First-principles data

1. Cs2ZnRu(CN)6 (space group Fm-3m, No. 225): DFT-HSE06 calculated energy band gap 5.80 eV
2. SmFe4P12 (space group Im-3): DFT-r2SCAN reflectance at 450 nm 46 %, reflectance at 550 nm 46 %, reflectance at 633 nm 47 %, reflectance at 650 nm 48 %